Calculated properties

HSE predicts that a defect pair of B on the Al site and B on the Al site (B_Al–B_Al) in wurtzite AlN (energetically preferred configuration in each charge state) (remark: not checked against measurements) has a lowest diagonal component of the elastic dipole tensor in its principal axes, for charge state +1 and a Fermi level at the valence band edge (positive if it swells the crystal) of -27.4 eV, an elastic dipole P_mid (intermediate eigenvalue, positive for outward expansion of the crystal), charge +1, E_F = VBM of -19.9 eV and a P_max(q = +1, E_F = E_VBM), largest eigenvalue of the elastic dipole tensor (positive = expansion) of -11.8 eV. r²SCAN gives P on Si's site in Si2N2O (Cmc21) (in its lowest form at each charge) (remark: not checked against measurements) a lowest diagonal component of the elastic dipole tensor in its principal axes, for charge state +1 and a Fermi level at the valence band edge (positive if it swells the crystal) of -8.6 eV, an elastic dipole P_mid (intermediate eigenvalue, positive for outward expansion of the crystal), charge +1, E_F = VBM of -7.5 eV and a P_max(q = +1, E_F = E_VBM), largest eigenvalue of the elastic dipole tensor (positive = expansion) of -5.4 eV. RPBE gives Ti on Ni's site in MnP-type NiSi (Pnma) (remark: not checked against measurements) a lowest eigenvalue of the elastic dipole tensor (positive for lattice expansion) of 7.6 eV, an intermediate principal elastic dipole component (sign convention: positive = expansive) of 8.1 eV and a P_1 (elastic dipole principal values ordered P_1 ≥ P_2 ≥ P_3, positive for dilatation of the crystal) of 10.6 eV. HSE predicts that a defect pair of an O-site vacancy and interstitial H (V_O–H_i) in zircon (ZrSiO4) (energetically preferred configuration in each charge state) (remark: not checked against measurements) has a lowest diagonal component of the elastic dipole tensor in its principal axes, for charge state -1 and a Fermi level at the valence band edge (positive if it swells the crystal) of -7.6 eV, an elastic dipole P_mid (intermediate eigenvalue, positive for outward expansion of the crystal), charge -1, E_F = VBM of -0.5 eV and a P_max(q = -1, E_F = E_VBM), largest eigenvalue of the elastic dipole tensor (positive = expansion) of 5.8 eV. r²SCAN predicts that interstitial H (H_i) in hexagonal La2O3 (energetically preferred configuration in each charge state) (remark: not checked against measurements) has a lowest diagonal component of the elastic dipole tensor in its principal axes, for charge state +1 and a Fermi level at the valence band edge (positive if it swells the crystal) of 1.7 eV, an elastic dipole P_mid (intermediate eigenvalue, positive for outward expansion of the crystal), charge +1, E_F = VBM of 4.5 eV and a P_max(q = +1, E_F = E_VBM), largest eigenvalue of the elastic dipole tensor (positive = expansion) of 7.7 eV. r²SCAN gives N on O's site next to Sn on In's site in InGaZnO4 (P2/m) (with its cations ordered, in its lowest form at each charge) (remark: the pair may not be bound; the supercell may bias an open shell's anisotropy; not checked against measurements) a lowest diagonal component of the elastic dipole tensor in its principal axes, for charge state +1 and a Fermi level at the valence band edge (positive if it swells the crystal) of -1.6 eV, an elastic dipole P_mid (intermediate eigenvalue, positive for outward expansion of the crystal), charge +1, E_F = VBM of 0.9 eV and a P_max(q = +1, E_F = E_VBM), largest eigenvalue of the elastic dipole tensor (positive = expansion) of 7.1 eV. r²SCAN gives interstitial Cl (Cl_i) in anatase TiO2 (at the global minimum of its migration energy profile) (remark: a rival form or path lies close; not checked against measurements) a lowest diagonal component of the elastic dipole tensor in its principal axes, for charge state +1 and a Fermi level at the valence band edge (positive if it swells the crystal) of 11.2 eV, an elastic dipole P_mid (intermediate eigenvalue, positive for outward expansion of the crystal), charge +1, E_F = VBM of 13.8 eV and a P_max(q = +1, E_F = E_VBM), largest eigenvalue of the elastic dipole tensor (positive = expansion) of 25.6 eV. HSE predicts that a defect pair of substitutional C and interstitial Cr (C_Si–Cr_i) in diamond cubic Si (energetically preferred configuration in each charge state) has a P_min (q = 0), lowest principal value of the elastic dipole tensor P_ij (P > 0 for expansion) of -12.5 eV, an intermediate principal elastic dipole component, charge 0 (sign convention: positive = expansive) of -10.2 eV and a highest principal component of the elastic dipole tensor, P_max (charge state 0, positive for expansion of the host) of 8.7 eV. r²SCAN gives a defect pair of substitutional As and interstitial H (As_C–H_i) in C (Fd-3m) (energetically preferred configuration in each charge state) a P_min (q = 0), lowest principal value of the elastic dipole tensor P_ij (P > 0 for expansion) of 30.6 eV, an intermediate principal elastic dipole component, charge 0 (sign convention: positive = expansive) of 45.3 eV and a highest principal component of the elastic dipole tensor, P_max (charge state 0, positive for expansion of the host) of 45.3 eV. DD-r2SCAN predicts that a defect pair of F on the O site and Ti on the Hf site (F_O–Ti_Hf) in m-HfO2 (energetically preferred configuration in each charge state) (remark: not checked against measurements) has a lowest diagonal component of the elastic dipole tensor in its principal axes, for charge state +1 and a Fermi level at the valence band edge (positive if it swells the crystal) of -12.5 eV, an elastic dipole P_mid (intermediate eigenvalue, positive for outward expansion of the crystal), charge +1, E_F = VBM of -5.8 eV and a P_max(q = +1, E_F = E_VBM), largest eigenvalue of the elastic dipole tensor (positive = expansion) of -4.2 eV. HSE predicts that P on C's site next to P on Si's site in 4H-SiC (P63mc) (in its lowest form at each charge) (remark: the pair may not be bound; not checked against measurements) has a lowest diagonal component of the elastic dipole tensor in its principal axes, for charge state +2 and a Fermi level at the valence band edge (positive if it swells the crystal) of 7.8 eV, an elastic dipole P_mid (intermediate eigenvalue, positive for outward expansion of the crystal), charge +2, E_F = VBM of 16.0 eV and a P_max(q = +2, E_F = E_VBM), largest eigenvalue of the elastic dipole tensor (positive = expansion) of 16.7 eV. HSE predicts that interstitial Ta (Ta_i) in wurtzite GaN (energetically preferred configuration in each charge state) (remark: the same atoms are lower as another defect; not checked against measurements) has a lowest diagonal component of the elastic dipole tensor in its principal axes, for charge state +3 and a Fermi level at the valence band edge (positive if it swells the crystal) of 20.6 eV, an elastic dipole P_mid (intermediate eigenvalue, positive for outward expansion of the crystal), charge +3, E_F = VBM of 32.4 eV and a P_max(q = +3, E_F = E_VBM), largest eigenvalue of the elastic dipole tensor (positive = expansion) of 32.4 eV.